[rev-vdW-DF2//r2SCAN+rVV10] TiN(100) (clean surface), reaction C2H5S* → C2H4 + SH* at a full inhibitor layer of diethyl disulfide (bound by Et2S2 → 2 C2H5S*; 2.8 per nm²), 1.78 nm² surface unit cell (remark: r2SCAN+rVV10 missed its lab check on layers' densities and losses): reaction energy excluding product desorption = 1.02 eV, reaction energy to the separated products = 1.34 eV, desorption energy E_des of the gas-phase product = 0.32 eV